DFT-PBE gives the (001) face of sodium [Pm-3n, cubic] (7.5 Å film) an average nearest-neighbor distance ⟨d_NN⟩ of 3.396 Å and a film thickness (nucleus to nucleus) of 6.624 Å.
RPBE+D3 predicts that the (100) face of Li2Sn5 [P4/mbm, tetragonal] (5.1 Å film) (remark: doubtful: it includes the strain energy of another functional's geometry) has a surface energy σ of 0.57 J/m².